Simulation summary

PtMn4 (I4/m, no. 87) was studied in r2SCAN (remark: not the ground state; doubtful: two programs disagree under PBEsol), where its reflectance R at λ = 589 nm equals 70.52 %, its absorption index k at 589 nm equals 5.340 and its absorption index k at 193 nm equals 2.353. Within SG4, CaMg2Sb2 (I4/mmm, no. 139) is found to have a reflectance R at λ = 589 nm of 49.26 %, a n(589 nm) of 4.546, an absorption index k at 589 nm of 2.253, a n(193 nm) of 0.609 and an absorption index k at 193 nm of 2.098. Within TPSS, Th2CuAgAsPO2 (Pmm2) (1 + 1 superlattice) is found to have a reflectance R at λ = 589 nm of 45.69 %, a n(589 nm) of 4.426, an absorption index k at 589 nm of 1.777, a n(193 nm) of 2.140 and an absorption index k at 193 nm of 1.752. Within r2SCAN+SOC, CsCl-type TaW is found to have a reflectance R at λ = 589 nm of 47.90 %, a n(589 nm) of 2.703, an absorption index k at 589 nm of 2.653, a n(193 nm) of 1.920 and an absorption index k at 193 nm of 3.702. AgSb (Pmma, no. 51) was studied in mBEEF (remark: doubtful), where its reflectance R at λ = 589 nm equals 77.66 %, its n(589 nm) equals 1.823 and its absorption index k at 589 nm equals 4.968. Cu3Ni3Sn2 (P-6m2, no. 187) (1/1 superlattice) was studied in r2SCAN, where its reflectance R at λ = 589 nm equals 52.96 %, its n(589 nm) equals 2.526, its n(193 nm) equals 1.516 and its absorption index k at 193 nm equals 2.115. ZrPdPtSi2 (I-4m2, no. 119) was studied in r2SCAN, where its reflectance R at λ = 589 nm equals 50.90 %, its n(589 nm) equals 2.992, its absorption index k at 589 nm equals 2.905, its n(193 nm) equals 1.923 and its absorption index k at 193 nm equals 2.109. Within PBEsol, InAl2NAs2 (P3m1) is found to have a reflectance R at λ = 589 nm of 30.28 %, a n(589 nm) of 3.388, an absorption index k at 589 nm of 0.429, a n(193 nm) of 1.546 and an absorption index k at 193 nm of 2.480. Within LDA, YbPd2Pt (P4/mmm, no. 123) is found to have a reflectance R at λ = 589 nm of 47.44 %, a n(589 nm) of 3.706, an absorption index k at 589 nm of 2.461, a n(193 nm) of 1.322 and an absorption index k at 193 nm of 2.080. Within r2SCAN, Ga4N2PAs (Amm2, no. 38) is found to have a reflectance R at λ = 589 nm of 25.53 %, a n(589 nm) of 3.013, an absorption index k at 589 nm of 0.283, a n(193 nm) of 2.400 and an absorption index k at 193 nm of 2.224. W3Pb (Pm-3n, no. 223) was studied in optPBE-vdW, where its reflectance R at λ = 589 nm equals 57.46 %, its n(589 nm) equals 4.760, its absorption index k at 589 nm equals 3.403, its n(193 nm) equals 2.081 and its absorption index k at 193 nm equals 2.838. Ti4Mn3Rh (P4/mmm, no. 123) was studied in LAK, where its reflectance R at λ = 589 nm equals 52.46 %, its n(589 nm) equals 4.520, its absorption index k at 589 nm equals 2.749, its n(193 nm) equals 0.822 and its absorption index k at 193 nm equals 2.591. Within PBEsol, Hg3ZnS2Te2 (P3m1) is found to have a reflectance R at λ = 589 nm of 32.30 %, a n(589 nm) of 3.435, an absorption index k at 589 nm of 0.790, a n(193 nm) of 1.698 and an absorption index k at 193 nm of 1.962. NiPtCu6 (I4mm) (1 + 1 superlattice) was studied in PBEsol, where its reflectance R at λ = 589 nm equals 65.72 %, its n(589 nm) equals 2.196, its absorption index k at 589 nm equals 3.926, its n(193 nm) equals 1.223 and its absorption index k at 193 nm equals 1.777. MnFeCo2Ge2 (P21/c) (2 + 2 superlattice) was studied in r2SCAN, where its reflectance R at λ = 589 nm equals 55.62 %, its n(589 nm) equals 3.058, its absorption index k at 589 nm equals 3.331, its n(193 nm) equals 1.795 and its absorption index k at 193 nm equals 1.999. Within PBEsol, Zr2MnZn (P4/mmm, no. 123) is found to have a reflectance R at λ = 589 nm of 55.60 %, a n(589 nm) of 3.800, an absorption index k at 589 nm of 3.346, a n(193 nm) of 1.139 and an absorption index k at 193 nm of 2.244.